Y₂RuSi₂ (P4/mbm, tetragonal) by DFT-PBEsol -> lowest Γ-point phonon frequency excluding acoustic modes (imaginary reported as negative) -53.07 cm⁻¹
chalcopyrite ZnGeAs₂, under an applied pressure of 2 GPa by DFT-r2SCAN -> lowest Γ-point phonon frequency excluding acoustic modes (imaginary reported as negative) 72.31 cm⁻¹
CoPt₃Ni₄ (P4/mmm, tetragonal) by DFT-r2SCAN -> lowest Γ-point phonon frequency excluding acoustic modes (imaginary reported as negative) 60.43 cm⁻¹
MoS₃ (Pnma, orthorhombic) by rVV10 -> lowest Γ-point phonon frequency excluding acoustic modes (imaginary reported as negative) 36.58 cm⁻¹